Simulation summary

Compound	Space group	Theory	5d-projected local density of states at the Fermi level per eV per lanthanum atom	4f-projected local density of states at the Fermi level per eV per lanthanum atom	4s-projected local density of states at the Fermi level per eV per germanium atom	4p-projected local density of states at the Fermi level per eV per germanium atom	2p-projected local density of states at the Fermi level per eV per carbon atom
La5Ge3C	P63/mcm	r2SCAN	0.68	0.12	0.010	1.13	0.85